At the HSE level, Sr3CeFe2O9 (P-3m1) shows a largest unsigned sphere-projected magnetic moment among iron sites of 3.51 μ_B.
At the HSE level, Ca2PbFeCl8 (P2/m) shows a largest unsigned sphere-projected magnetic moment among iron sites of 3.64 μ_B.